LDA run on Ga4NAs3 (Cmmm), pressure: 12 GPa finished: density of states within about 0.2 eV of the Fermi level = 0.318 states/eV per atom
GGA-PBEsol run on Ni-In-Sn compound Ni2InSn (Fm-3m) finished: density of states within about 0.2 eV of the Fermi level = 0.317 states/eV per atom, mean Fermi velocity = 8.284 10⁵ m/s